Computed values

compound & space group & theory & remark & formation enthalpy [eV atom⁻¹] \\
\hline
NbIO4F2 & P1 & SevenNet-0+D3(BJ) (machine-learned potential) & - & -1.76 \\
NaCa2PO & #123 & PBEsol+D3(BJ) & doubtful: it includes the strain energy of another functional's geometry & -1.73 \\